| compound | symmetry | system | method | result |
|---|---|---|---|---|
| YAlN2 | Pna21 | (110) surface | r2SCAN meta-GGA | specific surface energy 1.6 J m-2 |
| ErSF | P4/nmm | - | r2SCAN meta-GGA | bulk modulus B 121 GPa |
| BiIn2Te3 | Immm | Ga interstitial defect (Ga_i) | r2SCAN+rVV10 | Ga binding energy (one added atom) -1.05 eV; relaxation volume Ω_rel of an interstitial gallium atom 36.8 Å3; M_tot(host cell + one Ga atom) − M_tot(host cell) 0.00 Bohr magnetons |
| TaV2 Laves phase | Fd-3m | (311) surface plane | DFT-LDA | specific surface energy 3.0 J m-2 |
| CrOF | Pmn21 | - | r2SCAN+U+rVV10 | bulk modulus B 177 GPa |
| NbW4 | C2/m | (310) surface plane | r2SCAN meta-GGA | electron work function 4.5 eV |
| AgIn2AsSe2 | Cc | - | r2SCAN meta-GGA | r2SCAN high-frequency relative permittivity 10.58 |
| Y4Zr3O12 | P-1 | neutral missing O atom (v_O) | r2SCAN meta-GGA | ΔM_tot per vacancy 0.00 Bohr magnetons |